First-principles data

crystal; case; method; remark; result
amorphous GaZnO_x (Ga/Zn = 2/1); 96 O atoms, non-defective cell, melt-quench realization 3; DFT (r2SCAN); "such values missed their lab check; a learned potential made the glass"; "overall mean magnitude of the ¹⁷O NMR quadrupolar coupling C_Q 4.67 MHz; mean oxygen-17 quadrupolar coupling magnitude C_Q for the 73 atoms with 3 metal nearest neighbours 5.08 MHz; mean oxygen-17 quadrupolar coupling magnitude C_Q for the 21 atoms with 4 metal nearest neighbours 3.09 MHz"
amorphous Ga-Zn oxide (Ga:Zn = 5:1); 102 O atoms, defect-free, quenched sample 7; DFT (r2SCAN); "such values missed their lab check; a learned potential made the glass"; "overall mean magnitude of the ¹⁷O NMR quadrupolar coupling C_Q 5.22 MHz; mean oxygen-17 quadrupolar coupling magnitude C_Q for the 92 atoms with 3 metal nearest neighbours 5.43 MHz; mean oxygen-17 quadrupolar coupling magnitude C_Q for the 9 atoms with 4 metal nearest neighbours 3.16 MHz"
amorphous InGaZnO_x (In/Ga/Zn molar ratio 2/1/3); 90 O atoms, non-defective cell, melt-quench realization 7; DFT (r2SCAN); "such values missed their lab check; a learned potential made the glass"; "overall mean magnitude of the ¹⁷O NMR quadrupolar coupling C_Q 3.20 MHz; mean oxygen-17 quadrupolar coupling magnitude C_Q for the 34 atoms with 3 metal nearest neighbours 4.52 MHz; mean oxygen-17 quadrupolar coupling magnitude C_Q for the 54 atoms with 4 metal nearest neighbours 2.46 MHz"
amorphous InGaZnO_x (In/Ga/Zn molar ratio 10/1/1); 105 O atoms, non-defective cell, melt-quench realization 5; HSE06 on r²SCAN geometries; "such values missed their lab check; a learned potential made the glass"; "overall mean magnitude of the ¹⁷O NMR quadrupolar coupling C_Q 3.50 MHz; mean oxygen-17 quadrupolar coupling magnitude C_Q for the 40 atoms with 3 metal nearest neighbours 4.75 MHz; mean oxygen-17 quadrupolar coupling magnitude C_Q for the 64 atoms with 4 metal nearest neighbours 2.74 MHz"
amorphous InGaZnO_x (In/Ga/Zn molar ratio 3/1/1); 98 O atoms, non-defective cell, melt-quench realization 8; DFT (r2SCAN); "such values missed their lab check; a learned potential made the glass"; "overall mean magnitude of the ¹⁷O NMR quadrupolar coupling C_Q 3.56 MHz; mean oxygen-17 quadrupolar coupling magnitude C_Q for the 42 atoms with 3 metal nearest neighbours 4.72 MHz; mean oxygen-17 quadrupolar coupling magnitude C_Q for the 53 atoms with 4 metal nearest neighbours 2.66 MHz"
amorphous InGaO_x (In/Ga = 1/5); 108 O atoms, non-defective cell, melt-quench realization 4; DFT (r2SCAN); "such values missed their lab check; a learned potential made the glass"; "overall mean magnitude of the ¹⁷O NMR quadrupolar coupling C_Q 4.81 MHz; mean oxygen-17 quadrupolar coupling magnitude C_Q for the 4 atoms with 2 metal nearest neighbours 5.94 MHz; mean oxygen-17 quadrupolar coupling magnitude C_Q for the 91 atoms with 3 metal nearest neighbours 5.08 MHz; mean oxygen-17 quadrupolar coupling magnitude C_Q for the 13 atoms with 4 metal nearest neighbours 2.58 MHz"